When Zr2FeIr2CoGa2 (space group P-4m2) is calculated with r2SCAN meta-GGA (remark: doubtful), the N(E) within ~0.2 eV of E_F is 0.546 states/eV per atom, the spin polarization ratio near the Fermi energy is -51.13 % and the largest atomic spin magnetic moment is 2.440 μB. We ran DFT (PBEsol) on ScPtCuAl (space group F-43m) and found that its N(E) within ~0.2 eV of E_F is 0.474 states/eV per atom, its ⟨v_F⟩ is 5.563 10⁵ m/s, its Hill shear modulus is 39.60 GPa, its modulus of elasticity (Hill average) is 109.0 GPa, its stiffness matrix element C11 is 177.3 GPa and its stiffness matrix element C12 is 130.6 GPa. We ran HSE12 on Cd2Sn3VZn (space group C2/m) (remark: not the ground state) and found that its N(E) within ~0.2 eV of E_F is 0.335 states/eV per atom, its spin polarization ratio near the Fermi energy is -5.32 % and its largest atomic spin magnetic moment is 2.804 μB. We ran HSE06 hybrid DFT on Cu3SbTe4 (space group P-43m) and found that its N(E) within ~0.2 eV of E_F is 0.193 states/eV per atom. When Mn2Ge (space group P63/mmc) (+2.25% biaxial strain in the (0001) plane) is calculated with WC, the N(E) within ~0.2 eV of E_F is 0.940 states/eV per atom, the spin polarization ratio near the Fermi energy is -13.36 %, the largest atomic spin magnetic moment is 2.258 μB, the magnetocrystalline anisotropy energy E_MCA (positive favors an easy axis) is 0.182 meV atom⁻¹, the MAE per unit volume (positive for easy-axis anisotropy) is 2.288 MJ/m³ and the μ_orb of the most magnetic element is 0.044 μB. We ran rev-vdW-DF2 on ZrHf2Se4Te2 (space group P3m1) and found that its N(E) within ~0.2 eV of E_F is 0.227 states/eV per atom. When As2In3Sb (space group P-3m1) (+1.2% [0001] uniaxial strain) is calculated with r2SCAN meta-GGA, the N(E) within ~0.2 eV of E_F is 0.442 states/eV per atom, the E(ε) − E(0) is 0.726 meV atom⁻¹ and the σ (uniaxial, tension positive) is 0.853 GPa. When BaRh3Zn2 (space group P6/mmm) (-2.4% biaxial strain in the (0001) plane) is calculated with DFT (PBEsol) (remark: doubtful: the average over energy may be far from the value at the Fermi level itself, and can even change the other way), the N(E) within ~0.2 eV of E_F is 1.149 states/eV per atom. When La2O2Ta2TiZn (space group P-4m2) is calculated with r2SCAN meta-GGA, the N(E) within ~0.2 eV of E_F is 1.268 states/eV per atom. When C4GeSi4Sn (space group Cm) (ε_biax = -3.6% in the (010) plane, all other strains zero) is calculated with r2SCAN meta-GGA, the N(E) within ~0.2 eV of E_F is 0.063 states/eV per atom and the direction-averaged in-plane stress σ_ip (positive for tension) is -18.05 GPa. We ran WC on Ca3Ag2Sn (space group P4/mmm) and found that its N(E) within ~0.2 eV of E_F is 0.539 states/eV per atom. When Co2La (space group Fd-3m) (without spin polarization) is calculated with r2SCAN meta-GGA, the N(E) within ~0.2 eV of E_F is 1.203 states/eV per atom. We ran r2SCAN+SOC on Ga4LaRhSi2 (space group P4/mmm) (lattice fixed to that of LaRhAl4Si2) and found that its N(E) within ~0.2 eV of E_F is 0.285 states/eV per atom. We ran r2SCAN meta-GGA on Co2Ge3RhSc3 (space group Amm2) and found that its N(E) within ~0.2 eV of E_F is 0.406 states/eV per atom. When NbSSe2Te3Zr2 (space group Cm) is calculated with HSE06+D3(BJ), the N(E) within ~0.2 eV of E_F is 0.306 states/eV per atom. When Ge2Se3 (space group R-3) is calculated with r2SCAN+rVV10, the N(E) within ~0.2 eV of E_F is 0.571 states/eV per atom. We ran AM05 on Ca2AgHgAs2 (space group P-6m2) and found that its N(E) within ~0.2 eV of E_F is 0.247 states/eV per atom. We ran DFT (PBEsol) on Al3Cr (space group I4/mmm) (+2% [001] uniaxial strain) (remark: not the ground state) and found that its N(E) within ~0.2 eV of E_F is 0.451 states/eV per atom, its spin polarization ratio near the Fermi energy is 14.30 %, its largest atomic spin magnetic moment is 2.108 μB, its magnetocrystalline anisotropy energy E_MCA (positive favors an easy axis) is 0.009 meV atom⁻¹, its MAE per unit volume (positive for easy-axis anisotropy) is 0.095 MJ/m³ and its μ_orb of the most magnetic element is -0.006 μB. When GeHfPt (space group P63mc) is calculated with r2SCAN meta-GGA, the N(E) within ~0.2 eV of E_F is 0.233 states/eV per atom, the Hill shear modulus is 62.72 GPa, the modulus of elasticity (Hill average) is 165.7 GPa, the relative energy E_rel (reference: Pnma structure) is 6.79 meV atom⁻¹, the polycrystalline Poisson's ratio ν (Hill average) is 0.321 and the longitudinal sound speed in the polycrystalline material is 4.119 km s⁻¹. When Ir5MnNb2 (space group Amm2) is calculated with r2SCAN meta-GGA, the N(E) within ~0.2 eV of E_F is 0.454 states/eV per atom, the spin polarization ratio near the Fermi energy is 6.07 % and the largest atomic spin magnetic moment is 3.531 μB. We ran r2SCAN-L on AlCHf3 (space group Cmcm) and found that its N(E) within ~0.2 eV of E_F is 0.515 states/eV per atom. When Fe7Ni (space group Cmmm) ((001) biaxial strain, ε = +3.6%) is calculated with r2SCAN meta-GGA, the N(E) within ~0.2 eV of E_F is 0.693 states/eV per atom, the spin polarization ratio near the Fermi energy is -59.57 % and the largest atomic spin magnetic moment is 2.787 μB. When C2TaV2 (space group Cmc21) is calculated with r2SCAN meta-GGA, the N(E) within ~0.2 eV of E_F is 0.422 states/eV per atom. We ran r2SCAN meta-GGA on Pd4Si (space group P4/nmm) and found that its N(E) within ~0.2 eV of E_F is 0.366 states/eV per atom.